Calculations on substitutional Ta on the Si site 2.8 Å below the Si/Ti-terminated C54-TiSi2(131) surface (cell edges a₀ < b₀ < c₀) with rev-vdW-DF2 yield a height of Ta above the clean surface's top atoms of -2.95 Å, a displacement of Ta from the lattice site of 0.22 Å, a distance from Ta to the nearest Si of 2.62 Å, a distance from Ta to the nearest Ti of 2.65 Å, a Bader charge of Ta of 0.33 e and a largest displacement of a host atom of 0.23 Å.